First-principles data

Hf3TiC2N2 (R3m), Zr substituting for Hf (site 1 of 3), 16.7% Zr by PBEsol => near-Fermi-level density of states (DOS, window half-width ≈ 0.4 eV) 0.260 states/eV per atom